Formula  Space group  System  Theory  Two-signed Seebeck coefficient at 300 K [μV/K]
rhombohedral Bi₃InTe₆  R3m  temperature: 300, bands: hse06, doping: 19  Boltzmann transport in two models of scattering (r2SCAN's bands fitted to HSE06's, with spin-orbit coupling)  32